{"compound": "Co₂CuPtRu₂Si₆", "space_group": "Pm", "method": "r2SCAN meta-GGA", "density [g/cm³]": 7.416, "mean distance to the nearest neighbour [Å]": 2.294, "lattice constant a [Å]": 6.342, "lattice constant b [Å]": 3.768, "lattice constant c [Å]": 7.316, "β of the conventional cell [°]": 106.9}
{"compound": "YCuS₂", "space_group": "C2/m", "method": "HSE06 hybrid DFT", "density [g/cm³]": 4.319, "mean distance to the nearest neighbour [Å]": 2.435, "lattice constant a [Å]": 14.12, "lattice constant b [Å]": 3.919, "lattice constant c [Å]": 6.907, "β of the conventional cell [°]": 119.4}